Computed values

Formula	Space group	Case	Method	Remark	Result	measured
TiTaN	Pmn2$_1$, orthorhombic	-	r2SCAN	-	shear elastic modulus 146 GPa; Young's modulus E 366 GPa	-
CdSiAsP	I2$_1$2$_1$2$_1$, orthorhombic	-	r2SCAN	-	formation enthalpy -0.24 eV atom⁻¹	-
CaLu2S4	Pnma	-	the study of doping limits (r2SCAN, against HSE06's band edges)	-	E$_C$ − E$_F$ at the n-type doping limit -0.64 eV; p-type doping limit relative to the valence band maximum 0.76 eV; lower of the n-type and p-type doping limits -0.64 eV	-
LuTi15O32	P-4m2	-	r2SCANh	-	average volume per atom 11.6 Å^3/atom	-
rock salt NiO	-	(100) surface	r2SCAN+rVV10	-	E$_{vac}$ − E$_{VBM}$ 4.79 eV	NiO (Fm-3m): ionisation energy 5.4 eV
Cr$_2$Si$_2$O$_7$	C2/m, monoclinic	-	r2SCAN	-	bulk elastic modulus 195 GPa	-
CuHg$_2$InSe$_4$	I$\bar{4}$2m, tetragonal	(001) surface	r2SCAN+rVV10	-	E$_{vac}$ − E$_{VBM}$ 5.01 eV	-
Mg$_8$Cd$_{15}$ZnS$_{24}$	P1, triclinic	-	r2SCANh	-	average volume per atom 24.1 Å^3/atom	-
RuCu$_2$Zn$_5$	I4/mmm, tetragonal	-	r2SCAN	-	formation enthalpy -0.14 eV atom⁻¹	-
Sr$_2$HfS$_4$	Pbam, orthorhombic	(111) surface	r2SCAN+rVV10	about 0.8 eV more on a face of like energy	electron affinity (semilocal DFT) 2.65 eV; VBM depth below vacuum (semi-local functional) 4.45 eV	-
KCaAsO$_4$	R$\bar{3}$, rhombohedral	-	r2SCAN+rVV10	-	formation enthalpy -2.29 eV atom⁻¹	-
Ba4SbCl5	Immm	-	r2SCAN	-	bulk elastic modulus 26 GPa	-
Sc$_{16}$Ge$_{15}$O$_{50}$(CO$_6$)	R$\bar{3}$m, rhombohedral	-	HSE06	-	bandgap calculated with spin–orbit coupling (SOC) 4.96 eV	-
HfTaN	P3m1, trigonal	-	r2SCAN	-	shear elastic modulus 136 GPa; Young's modulus E 345 GPa	-
RaAg$_2$GeS$_4$	I$\bar{4}$2m, tetragonal	-	r2SCAN	-	formation enthalpy -0.91 eV atom⁻¹	-
V$_2$Cr$_3$Si$_3$	Ibam, orthorhombic	-	r2SCAN	-	theoretical density 5.59 g/cm3; energy above the convex hull of competing phases 15 meV/atom; cohesive energy of the solid 4.60 eV atom⁻¹; electronic density of states at the Fermi level N(E$_F$) 0.58 per eV per atom	-
Ba$_8$Ca$_8$Mo$_7$PoF$_{56}$	P1, triclinic	-	r2SCAN+U	the magnetic order is undecided	total magnetic moment per atom 0.28 μB per atom	-
Cu$_2$ZnSiTeSe$_3$	P1, triclinic	(010) surface	r2SCAN	-	surface energy per unit area 0.39 J/m2	-
orthorhombic Sc$_2$W$_3$O$_{12}$	-	-	HSE06	-	computed E$_g$^dir 5.87 eV; bandgap calculated with spin–orbit coupling (SOC) 5.76 eV	-
Nb4AlC3	P63/mmc	-	r2SCAN+rVV10	-	total magnetic moment per atom 0.00 μB per atom	-
LaCuGa$_3$	I4mm, tetragonal	-	r2SCAN	-	theoretical density 7.18 g/cm3; energy above the convex hull of competing phases -33 meV/atom; cohesive energy of the solid 3.88 eV atom⁻¹; electronic density of states at the Fermi level N(E$_F$) 0.31 per eV per atom	-
Cu$_4$Ag	I4/m, tetragonal	(121) surface	r2SCAN	-	r2SCAN E$_{ads}$(H$_2$O, molecular) -0.31 eV	-
Pb2Tb2O7	Fd-3m	-	r2SCAN	4f moments left out	total magnetic moment per atom 0.00 μB per atom	-
LuSc$_2$N$_3$	Immm, orthorhombic	-	HSE06	-	average volume per atom 12.0 Å^3/atom	-
Ca$_2$Ge$_7$O$_{16}$	P$\bar{4}$b2, tetragonal	-	evGW0 from r2SCAN	-	E$_g$^dir (evGW₀) 6.36 eV	optical gap 5.5 eV (powder, diffuse reflectance)
Sc$_6$MoO$_{12}$	R$\bar{3}$, rhombohedral	(21$\bar{3}$1) surface	r2SCAN	-	surface energy per unit area 1.02 J/m2	-
Rb3YO3	C2/m	-	r2SCAN	-	theoretical density 3.90 g/cm3; energy above the convex hull of competing phases 61 meV/atom; cohesive energy of the solid 4.21 eV atom⁻¹	-
HgBeTe2 (1 0 2)	I-42d	-	r2SCAN	-	surface energy per unit area 0.26 J/m2	-
β-GaS	P6$_3$/mmc, hexagonal	-	r2SCAN+rVV10	-	computed bandgap 1.90 eV	band gap 2.53 eV
Hf$_3$Zn$_3$C	Fd$\bar{3}$m, cubic	(311) surface	r2SCAN	-	surface energy per unit area 2.20 J/m2	-
Mg$_4$VO$_5$	R$\bar{3}$m, rhombohedral	-	r2SCAN+rVV10	-	formation enthalpy -2.88 eV atom⁻¹	-
CdZr(AsO$_4$)$_2$	C2/m, monoclinic	-	HSE06	-	computed E$_g$^dir 4.86 eV	-